DFT results

Q: What does r2SCAN give for a Br-on-S substitution in TiCu2AgS4 in I-42m (1/16 substitution)?
A: The lattice parameter a is 5.470 Å, the c is 10.72 Å, the average bond length at the dopant site (4 nearest neighbors) is 2.811 Å and the change in average atomic volume is 1.686 %.

Task: estimate the r2SCAN result for a S-on-Se substitution (next to 1 Ga and 3 Zn) in GaZn2AgSe4 in Pm (1/16 substitution).
Answer: lattice parameter a 6.721 Å, b lattice parameter 3.989 Å, c 7.095 Å, average bond length at the dopant site (4 nearest neighbors) 2.432 Å and change in average atomic volume -0.831 %

Task: estimate the HSE06 result for Pb8STe7 in P-1.
Answer: lattice parameter a 4.561 Å, b lattice parameter 7.899 Å and c 15.78 Å

Q: What does HSE06 give for GaIn4P3Sb2 in Imm2?
A: The lattice parameter a is 4.277 Å, the b lattice parameter is 4.298 Å, the c is 30.44 Å, the crystallographic density D_x is 5.136 g/cc, the mean nearest-neighbour (NN) spacing is 2.602 Å and the avg. distance from Ga to its 4 NNs is 2.558 Å.

Task: estimate the r2SCAN+D3(BJ) result for TiHf4S4Se6 in P3m1.
Answer: lattice parameter a 3.664 Å and c 30.21 Å

Q: What does r2SCAN+D3(BJ) give for a N-on-S substitution (site 3 of 5) in Sn3ZrS5Se3 in P3m1 (1/15 substitution)?
A: The lattice parameter a is 3.715 Å, the c is 23.75 Å, the average bond length at the dopant site (3 nearest neighbors) is 2.066 Å and the change in average atomic volume is -2.361 %.

Q: What does r2SCAN give for La2S2Po in P-3m1?
A: The lattice parameter a is 4.760 Å and the c is 7.979 Å.

Task: estimate the r2SCAN result for Ti4IrAu in P4/mmm.
Answer: lattice parameter a 3.037 Å, c 10.51 Å, crystallographic density D_x 9.943 g/cc, mean nearest-neighbour (NN) spacing 2.746 Å and shortest interatomic distance 2.683 Å